Computed values

Compound; Space group; Functional; Static k value
RuAsP; No. 14; r2SCAN+rVV10; 29.8
Cs5AgCl4; No. 166; r2SCAN meta-GGA; 5.8
potassium tetrathioantimonate (K3SbS4); No. 217; r2SCAN meta-GGA; 7.9
Na2HgSe2; No. 72; r2SCAN+rVV10; 19.4
KAuSe; No. 51; r2SCAN+rVV10; 9.0
BaMgH2F2; No. 36; r2SCAN+rVV10; 12.5
Ba(SCN)Cl; No. 11; HSE06 hybrid DFT; 7.5
SrHgTi2O6; Pmc21; r2SCAN meta-GGA; 59.9